{"formula": "orthorhombic C1 Cr2 O4 Ti2 Zr1", "sg": "Imm2", "xc": "GGA-PBEsol", "remark": "doubtful", "formation energy from the elements [eV atom⁻¹]": -1.75}
{"formula": "monoclinic Ga2 Ge2 H12 N2", "sg": "P21/c", "xc": "r2SCAN+rVV10", "formation energy from the elements [eV atom⁻¹]": -0.07}
{"formula": "cubic Ag1 Au1 Ta6", "sg": "Pm-3", "xc": "r²SCAN", "formation energy from the elements [eV atom⁻¹]": 0.10}
{"formula": "monoclinic C4 Hf2 Ta1 W1", "sg": "C2/m", "xc": "r²SCAN", "formation energy from the elements [eV atom⁻¹]": -0.78}
{"formula": "TaNb7N4", "sg": "P3m1", "xc": "mBEEF", "remark": "doubtful: it includes the strain energy of another functional's geometry", "formation energy from the elements [eV atom⁻¹]": -0.81}
{"formula": "Hf2ZrCrN4", "sg": "Pmmm", "xc": "optB86b-vdW", "remark": "doubtful: it includes the strain energy of another functional's geometry", "formation energy from the elements [eV atom⁻¹]": -1.62}
{"formula": "trigonal Hg2 P2 Sr1", "sg": "P-3m1", "xc": "PET-MAD-S 1.6 (machine-learned potential)", "formation energy from the elements [eV atom⁻¹]": -0.44}
{"formula": "CaSbTe3", "sg": "R-3", "xc": "N12", "remark": "doubtful: it includes the strain energy of another functional's geometry", "formation energy from the elements [eV atom⁻¹]": -0.48}